First-principles data

- VWB<sub>4</sub> [#47], +1% uniaxial strain along [100]: HSE06 mean atomic volume 8.2 Å³/atom